Calculated properties

C14H24Cu2O22 in P-1 / r²SCAN+rVV10 / formation energy: -0.82 eV per atom
K2Pd(SeO4)2 in P-1 / r²SCAN / formation energy: -1.12 eV per atom